First-principles data

[DD-PBE0 on HSE06 geometries] Si, Zn_Si–Cuᵢ, charge 0, spin 1/2, about Cs symmetry, nucleus: Si with 4 Si at 2.35 to 2.36 Å, 3.86 Å from the atom with the most spin, mean of 2 alike (remark: the isotropic part lacks core polarization): isotropic HFCC of ²⁹Si = -9.08 MHz, ²⁹Si anisotropic HFCC A_aniso (A∥ = A_iso + 2A_aniso) = -3.60 MHz